Calculated properties

DD-r²SCANH with spin-orbit coupling run on GaHg₂AgS₄ in I4̄2m, tetragonal finished: DD-r2SCANH minimum direct gap minus fundamental gap = 0.01 eV
DD-r²SCANH with spin-orbit coupling run on CdBeS2 in Pna21 finished: DD-r2SCANH minimum direct gap minus fundamental gap = 0.00 eV
DD-r²SCANH with spin-orbit coupling run on Cu₂GeTeS₂ in Imm2, orthorhombic finished: DD-r2SCANH minimum direct gap minus fundamental gap = 0.16 eV
DD-r²SCANH with spin-orbit coupling run on GeSi7 in P-43m finished: DD-r2SCANH minimum direct gap minus fundamental gap = 0.00 eV